[r²SCAN] HfZrCdC (Amm2), +1.12% shear strain between [100] and [010]: electronic DOS in a window of about ±0.2 eV centered on the Fermi energy = 0.334 states/eV per atom, energy relative to the unstrained structure = 0.665 meV/atom, shear stress component = 1.098 GPa
[LDA] Li4SiGeS6 (Cm, monoclinic), (001)-plane biaxial strain: +3%, cell clamped out of plane: calculated E_gap = 1.2 eV